Computed values

CoLa2CaO6 [R-3, no. 148], start: r²SCAN; DFT (r²SCAN); starting DFT (r2SCAN) gap for G0W0: 0.74 eV
V2MgO5 [Cmcm, no. 63], start: r²SCAN; DFT (r²SCAN); starting DFT (r2SCAN) gap for G0W0: 1.69 eV
orthorhombic CrVO4 [Cmcm], start: r²SCAN; DFT (r²SCAN); starting DFT (r2SCAN) gap for G0W0: 1.97 eV
NiTeO4 [P21/c, no. 14], start: r²SCAN; DFT (r²SCAN); starting DFT (r2SCAN) gap for G0W0: 1.08 eV
VMgO3 [Cmcm, no. 63], start: r²SCAN; DFT (r²SCAN); starting DFT (r2SCAN) gap for G0W0: 1.94 eV
spinel Ni2GeO4, start: r²SCAN; DFT (r²SCAN); starting DFT (r2SCAN) gap for G0W0: 2.37 eV
Mg2VO3 [P-3m1], start: r²SCAN; DFT (r²SCAN); starting DFT (r2SCAN) gap for G0W0: 1.95 eV
V2SiO5 [Fddd, no. 70], start: r²SCAN; DFT (r²SCAN); starting DFT (r2SCAN) gap for G0W0: 0.74 eV
LiNiSbO4 [Imma], start: r²SCAN; DFT (r²SCAN); starting DFT (r2SCAN) gap for G0W0: 1.85 eV
MnCaF6 [R-3, no. 148], start: r²SCAN; DFT (r²SCAN); starting DFT (r2SCAN) gap for G0W0: 3.54 eV